Calculated properties

- gas-phase dissociative ionization e⁻ + MnCp(C2Me2)(CO) → MnCp(CO)⁺ + MeC≡CMe + 2 e⁻, C2Me2: 2-butyne: ωB97M-V//ωB97X-D3(BJ) (remark: not checked against measurements; a ground state's spin is unsure) minimum energy thermochemically required for the reaction at 0 K 7.05 eV
- gas-phase dissociative ionization e⁻ + NbCl4(NEtMe) → NbCl4 + NEtMe⁺ (rearranged) + 2 e⁻: ωB97M-V//ωB97X-D3(BJ) (remark: not checked against measurements) minimum energy thermochemically required for the reaction at 0 K 7.56 eV
- gas-phase dissociative electron attachment e⁻ + La(SiMe3)Cl2 → LaCl2⁻ + SiMe3: ωB97M-V//ωB97X-D3(BJ) (remark: not checked against measurements) minimum energy thermochemically required for the reaction at 0 K 1.18 eV
- gas-phase dissociative electron attachment e⁻ + Ru(CO)3(NCMe) → Ru(CO)2(NCMe)⁻ + CO, NCMe: acetonitrile: PBE0-D3(BJ)//ωB97X-D3(BJ) (remark: not checked against measurements) minimum energy thermochemically required for the reaction at 0 K 0.23 eV
- e⁻ + Sc(t-Bu)Cl$_2$ → [Sc(t-Bu)Cl$_2$]⁻* → ScCl$_2$ + t-Bu⁻, gas phase: r2SCAN-D4//ωB97X-D3(BJ) (remark: not checked against measurements) minimum energy thermochemically required for the reaction at 0 K 2.76 eV
- gas-phase dissociative electron attachment e⁻ + SnMe2(NMe2) → SnMe(NMe2) + CH3⁻: CCSD(T)//ωB97X-D3(BJ) (remark: not checked against measurements) minimum energy thermochemically required for the reaction at 0 K 1.11 eV
- the gas-phase ion-pair formation e⁻ + WCl5(NiPr2) → WCl4(NiPr2)⁺ + Cl⁻ + e⁻: PBE0-D3(BJ)//ωB97X-D3(BJ) (remark: not checked against measurements) minimum energy thermochemically required for the reaction at 0 K 5.80 eV
- gas-phase dissociative ionization e⁻ + SiCpCl3 → SiCl3⁺ + Cp + 2 e⁻: CCSD(T)//ωB97X-D3(BJ) (remark: not checked against measurements) minimum energy thermochemically required for the reaction at 0 K 11.13 eV
- the gas-phase dissociative ionization e⁻ + RuH(hfac)(CO)2 → RuH(CO)2 + hfac⁺ (rearranged) + 2 e⁻, hfac: hexafluoroacetylacetonato: r2SCAN-D4//ωB97X-D3(BJ) (remark: not checked against measurements) minimum energy thermochemically required for the reaction at 0 K 14.97 eV
- gas-phase dissociative ionization e⁻ + Ti(OMe)4(AsH3) → Ti(OMe)4 + AsH3⁺ + 2 e⁻: PBE0-D3(BJ)//ωB97X-D3(BJ) (remark: not checked against measurements) minimum energy thermochemically required for the reaction at 0 K 9.81 eV
- gas-phase dissociative ionization e⁻ + Co(CO)2(NO)(thf) → Co(CO)2(thf) + NO⁺ + 2 e⁻, thf: tetrahydrofuran: r2SCAN-D4//ωB97X-D3(BJ) (remark: not checked against measurements) minimum energy thermochemically required for the reaction at 0 K 12.00 eV
- the gas-phase dissociative ionization e⁻ + Ni(OH)(dmamp) → Ni(dmamp) + OH⁺ + 2 e⁻, dmamp: 1-dimethylamino-2-methyl-2-propoxo: r2SCAN-D4//ωB97X-D3(BJ) (remark: not checked against measurements) minimum energy thermochemically required for the reaction at 0 K 17.33 eV
- gas-phase DEA to BCl$_2$(hmds) forming BCl$_2$ + hmds⁻, hmds: bis(trimethylsilyl)amido: r2SCAN-D4//ωB97X-D3(BJ) (remark: not checked against measurements) minimum energy thermochemically required for the reaction at 0 K 2.77 eV
- dissociative ionization of isolated Ge(OH)(Me-amd) by electron impact, forming the Ge(OH)⁺ ion, a neutral Me-amd fragment and 2 electrons, Me-amd: N,N'-dimethylacetamidinato: CCSD(T)//ωB97X-D3(BJ) (remark: not checked against measurements) minimum energy thermochemically required for the reaction at 0 K 10.59 eV
- gas-phase dissociative ionization e⁻ + AcOtBu → tBu⁺ + OAc + 2 e⁻, parent molecule: tert-butyl acetate: CCSD(T)//ωB97X-D3(BJ) minimum energy thermochemically required for the reaction at 0 K 10.64 eV
- gas-phase dissociative ionization e⁻ + SeH(NEt2) → Se(NEt2)⁺ + H + 2 e⁻: ωB97M-V//ωB97X-D3(BJ) (remark: not checked against measurements) minimum energy thermochemically required for the reaction at 0 K 10.22 eV
- the gas-phase dissociative ionization e⁻ + Mn(CF3)(CO)5 → Mn(CO)5 + CF3⁺ + 2 e⁻: r2SCAN-D4//ωB97X-D3(BJ) (remark: not checked against measurements) minimum energy thermochemically required for the reaction at 0 K 11.34 eV
- the gas-phase dissociative ionization e⁻ + In(NMe2)2 → In(NMe2) + NMe2⁺ (rearranged) + 2 e⁻: B2GP-PLYP-D3(BJ)//ωB97X-D3(BJ) (remark: not checked against measurements) minimum energy thermochemically required for the reaction at 0 K 6.31 eV
- the gas-phase dissociative ionization e⁻ + NbF5(NMe3) → NbF5 + NMe3⁺ + 2 e⁻: ωB97M-V//ωB97X-D3(BJ) (remark: not checked against measurements) minimum energy thermochemically required for the reaction at 0 K 9.05 eV
- the gas-phase dissociative ionization e⁻ + AlMe3(py) → AlMe2(py) + CH3⁺ + 2 e⁻, py: pyridine: CCSD(T)//ωB97X-D3(BJ) (remark: not checked against measurements) minimum energy thermochemically required for the reaction at 0 K 12.96 eV
- gas-phase dissociative electron attachment e⁻ + AlMe2(NC4H8) → AlMe(NC4H8)⁻ + CH3, ligand: pyrrolidino: B2GP-PLYP-D3(BJ)//ωB97X-D3(BJ) (remark: not checked against measurements) minimum energy thermochemically required for the reaction at 0 K 2.55 eV
- gas-phase ion-pair formation e⁻ + CrCp(OH) → Cr(OH)⁺ + Cp⁻ + e⁻: B2GP-PLYP-D3(BJ)//ωB97X-D3(BJ) (remark: not checked against measurements) minimum energy thermochemically required for the reaction at 0 K 9.02 eV
- gas-phase ion-pair formation e⁻ + TiCl3(dmae) → TiCl3⁻ + dmae⁺ (rearranged) + e⁻, dmae: 2-dimethylaminoethoxo: r2SCAN-D4//ωB97X-D3(BJ) (remark: not checked against measurements) minimum energy thermochemically required for the reaction at 0 K 7.56 eV
- gas-phase dissociative ionization e⁻ + AsMe2(OSiMe3) → AsMe(OSiMe3) + CH3⁺ + 2 e⁻: CCSD(T)//ωB97X-D3(BJ) (remark: not checked against measurements) minimum energy thermochemically required for the reaction at 0 K 12.54 eV